Computed values

formula & symmetry & system & theory & remark & result & lab value \\
\hline
B1 aluminum nitride & - & external pressure of 6 GPa & PW91 & - & hole mass (harmonic mean over directions) 0.584 m_e & - \\
Mg4PbSiO8 & F-43m & +3% biaxial strain in the (111) plane, other dimensions held & PBEsol & doubtful & hole mass (harmonic mean over directions) 3.323 m_e & - \\
Ga2AlN3 & Cc & under biaxial strain of -3% in the (001) plane, other dimensions fixed & PBE & - & hole mass (harmonic mean over directions) 0.510 m_e; energy relative to the unstrained cell 31.84 meV/atom; mean in-plane stress, positive in tension -15.77 GPa & - \\
Na3VO4 & I-42m & - & PBEsol & doubtful & hole mass (harmonic mean over directions) 6.754 m_e & - \\
LaBiAl2O6 & I-42m & uniaxial strain ∥ [001]: -1.5%, transverse dimensions constant & r2SCAN & doubtful & hole mass (harmonic mean over directions) 1.321 m_e & - \\
SbPbBiO6 & P312 & - & PBE & - & hole mass (harmonic mean over directions) 0.698 m_e; shear modulus (Hill average) 35.62 GPa; Young's modulus (Hill average) 92.68 GPa; elastic constant C11 170.0 GPa; elastic constant C12 86.58 GPa & - \\
ordered In0.75Ga0.25Te0.5Se0.5 & P3m1 & under biaxial strain of -0.5% in the (0001) plane & PBE+D3(BJ) & - & hole mass (harmonic mean over directions) 0.105 m_e; energy relative to the unstrained cell 0.409 meV/atom; mean in-plane stress, positive in tension -0.384 GPa & - \\
CrMoO6 & - & atomically thin sheet, -0.5% equibiaxial in-plane strain & LDA & - & hole mass (harmonic mean over directions) 1.023 m_e; energy relative to the unstrained cell 0.349 meV/atom; mean in-plane stress, positive in tension -0.664 N/m & - \\
β-silicon nitride & P63/m & uniaxial [0001] strain of +0.75% & PBEsol & - & hole mass (harmonic mean over directions) 0.991 m_e; energy relative to the unstrained cell 0.841 meV/atom; uniaxial stress, positive in tension 3.612 GPa & - \\
La2ScAlO6 & I4/m & under biaxial strain of +1.6% in the (001) plane, other dimensions fixed & r2SCAN & doubtful & hole mass (harmonic mean over directions) 1.168 m_e & - \\
GaAl2PAs2 & Cm & -1.5% biaxial strain in the (001) plane & r2SCAN & - & hole mass (harmonic mean over directions) 0.261 m_e & - \\
AlBN2 & R3m & +1% uniaxial strain along [0001] & PBEsol & doubtful & hole mass (harmonic mean over directions) 0.696 m_e & - \\
Se & P3121 & - & PBE+D3(BJ) & - & hole mass (harmonic mean over directions) 0.239 m_e & hole mass 1.4 m_e (trigonal, density-of-states) \\
lithium ditungstate & P-1 & under biaxial strain of +2% in the (001) plane, other dimensions fixed & r2SCAN & doubtful & hole mass (harmonic mean over directions) 5.446 m_e & - \\
ordered BiOI0.5Cl0.5 & Pmn21 & - & r2SCAN+D3(BJ) & doubtful & hole mass (harmonic mean over directions) 1.795 m_e & - \\
molybdenum diselenide & - & atomically thin sheet, uniaxial ΔL/L0 = +1.2% along the in-plane direction orthogonal to a shortest lattice vector & GFN1-xTB (tight binding) & doubtful & hole mass (harmonic mean over directions) 1.942 m_e & - \\
ordered PbZnSe0.5S0.5Te & P3m1 & - & GLLB-SC & - & hole mass (harmonic mean over directions) 0.532 m_e & - \\
Ga2AlBAs4 & Cm & - & LAK & - & hole mass (harmonic mean over directions) 0.198 m_e & - \\
ordered W0.5Mo0.5S2 & R3m & - & PBE+D3(BJ) & - & hole mass (harmonic mean over directions) 0.657 m_e & - \\
ordered In0.5Ga0.5P0.5As0.5 & P-4m2 & under biaxial strain of +1.5% in the (001) plane & LAK & - & hole mass (harmonic mean over directions) 0.152 m_e; energy relative to the unstrained cell 3.573 meV/atom; mean in-plane stress, positive in tension 1.659 GPa & - \\
CdSc2S4 & P1 & - & PBE & doubtful & hole mass (harmonic mean over directions) 1.422 m_e & - \\
In4Al2P5As & Pmm2 & - & r2SCAN & - & hole mass (harmonic mean over directions) 0.227 m_e & - \\
ordered MgSn0.5Si0.5O3 & R3 & - & PBEsol+U & doubtful & hole mass (harmonic mean over directions) 2.086 m_e & - \\
Al3Ta3N8 & P-6 & at 15 GPa & LDA & doubtful & hole mass (harmonic mean over directions) 1.456 m_e & - \\
goethite (HFeO2) & - & uniaxial strain ∥ [100]: +1.5%, transverse dimensions constant & PBE & - & hole mass (harmonic mean over directions) 1.492 m_e; largest spin moment on one atom 3.415 μB; energy relative to the unstrained cell 1.070 meV/atom; uniaxial stress, positive in tension 2.561 GPa & unstrained HFeO2 (α (goethite), Pnma): ordered moment 4 μB (for Fe) \\
ordered Cd0.8Zn0.2Te & Imm2 & under biaxial strain of -4.5% in the (001) plane, other dimensions fixed & PBE & - & hole mass (harmonic mean over directions) 0.171 m_e; energy relative to the unstrained cell 38.77 meV/atom; mean in-plane stress, positive in tension -4.391 GPa & - \\
cadmium(II) fluoride & - & atomically thin sheet & PBEsol & doubtful & hole mass (harmonic mean over directions) 1.763 m_e & - \\
Zn6S3SeTe2 & P3m1 & +1.6% biaxial strain in the (0001) plane & PBEsol & - & hole mass (harmonic mean over directions) 0.292 m_e; energy relative to the unstrained cell 3.936 meV/atom; mean in-plane stress, positive in tension 1.904 GPa & - \\
LiCrOS & P3m1 & - & PBEsol & not the ground state & hole mass (harmonic mean over directions) 2.118 m_e & - \\
Cu2InAlO4 & P-3m1 & - & PBE & doubtful & hole mass (harmonic mean over directions) 3.382 m_e & - \\
SnGe2STe2 & Cm & - & PBE & doubtful & hole mass (harmonic mean over directions) 0.168 m_e & - \\
ordered AlSe0.5S0.5 & P-6m2 & under biaxial strain of +1.5% in the (0001) plane & r2SCAN+D4 & - & hole mass (harmonic mean over directions) 0.531 m_e & - \\